With r2SCAN with HSE06 band edges, we obtain for an Al vacancy defect in ordered Ga0.75Al0.25N [Pm, monoclinic] (in the growth that favours it most) an E_f(q = +1, E_F = E_VBM) of 6.92 eV, an E_f(q = -2, E_F = E_VBM) of 10.80 eV and an E_f(q = -3, E_F = E_VBM) of 13.42 eV. With r2SCAN with HSE06 band edges, we obtain for a Tl vacancy defect in Mo4Nd2TlLiO16 [C2/c, monoclinic] (in the growth that favours it most) (remark: further charges may be stable) an E_f(q = 0, E_F = E_VBM) of 1.69 eV and an E_f(q = -1, E_F = E_VBM) of 2.58 eV. With r2SCAN with HSE06 band edges, we obtain for interstitial Zn in ordered Mg0.75Zn0.25O [Cm, monoclinic] (in the growth that favours it most) (remark: further charges may be stable) an E_f(q = +2, E_F = E_VBM) of -2.14 eV, an E_f(q = +1, E_F = E_VBM) of 1.73 eV and an E_f(q = 0, E_F = E_VBM) of 6.05 eV. Calculations on an In vacancy defect in CuAu-ordered InCuS2 (in the growth that favours it most) with r2SCAN with HSE06 band edges (remark: further charges may be stable) yield an E_f(q = 0, E_F = E_VBM) of 2.71 eV and an E_f(q = -3, E_F = E_VBM) of 4.30 eV. Calculations on N on O's site in LuNbO4 [P2/c] (site 4g at 0.26 0.44 0.98, in the growth that favours it most) with r2SCAN with HSE06 band edges (remark: further charges may be stable) yield an E_f(q = +3, E_F = E_VBM) of -2.71 eV, an E_f(q = +2, E_F = E_VBM) of -1.17 eV, an E_f(q = +1, E_F = E_VBM) of 0.79 eV, an E_f(q = 0, E_F = E_VBM) of 2.64 eV and an E_f(q = -1, E_F = E_VBM) of 4.43 eV. Calculations on a P vacancy defect in Mg2BaP2 [P-3m1, trigonal] (in the growth that favours it most) with r2SCAN+rVV10 with HSE06 band edges (remark: further charges may be stable) yield an E_f(q = +3, E_F = E_VBM) of -0.96 eV, an E_f(q = +2, E_F = E_VBM) of -0.94 eV, an E_f(q = +1, E_F = E_VBM) of -0.32 eV and an E_f(q = 0, E_F = E_VBM) of 1.44 eV. With r2SCAN with HSE06 band edges, we obtain for a Sn vacancy defect in ordered ZnSn0.5Si0.5As2 [I-4, tetragonal] (in the growth that favours it most) (remark: further charges may be stable) an E_f(q = +2, E_F = E_VBM) of 1.51 eV, an E_f(q = +1, E_F = E_VBM) of 1.83 eV, an E_f(q = 0, E_F = E_VBM) of 2.28 eV, an E_f(q = -1, E_F = E_VBM) of 3.66 eV, an E_f(q = -2, E_F = E_VBM) of 4.48 eV and an E_f(q = -3, E_F = E_VBM) of 5.28 eV. Calculations on an As-on-P substitution in triclinic RuP4 (site 2i at 0.18 0.16 0.78, in the growth that favours it most) with r2SCAN with HSE06 band edges yield an E_f(q = 0, E_F = E_VBM) of 0.29 eV and an E_f(q = -2, E_F = E_VBM) of 5.00 eV. Calculations on a N-on-O substitution in double perovskite InBa2SbO6 (in the growth that favours it most) with r2SCAN with HSE06 band edges yield an E_f(q = +1, E_F = E_VBM) of 1.78 eV, an E_f(q = 0, E_F = E_VBM) of 3.09 eV and an E_f(q = -1, E_F = E_VBM) of 5.42 eV. Calculations on a Ta vacancy defect in Ta3LaO9 [Pnma, orthorhombic] (site 4a at 0 0 0, in the growth that favours it most) with r2SCAN with HSE06 band edges yield an E_f(q = -4, E_F = E_VBM) of 14.02 eV and an E_f(q = -5, E_F = E_VBM) of 15.53 eV. Calculations on a Sb-on-Ge substitution in GeS2O6 [P2_1/c, monoclinic] (in the growth that favours it most) with r2SCAN with HSE06 band edges yield an E_f(q = +1, E_F = E_VBM) of -1.10 eV, an E_f(q = 0, E_F = E_VBM) of 2.26 eV and an E_f(q = -1, E_F = E_VBM) of 5.13 eV. Calculations on Na on Er's site in NaErS2 [R-3m] (in the growth that favours it most) with r2SCAN with HSE06 band edges yield an E_f(q = 0, E_F = E_VBM) of 2.06 eV, an E_f(q = -1, E_F = E_VBM) of 2.39 eV and an E_f(q = -2, E_F = E_VBM) of 3.24 eV.